Calculated properties

bcc Mo Σ7(321)[-111] symmetric tilt GB with F solute, 1.08 solute atoms per nm²
functional: GGA-PBEsol
remark: the same calculation in r2SCAN missed its lab check
min. E_seg, E(most stable segregation site) − E(most stable site in bulk Mo): -2.57 eV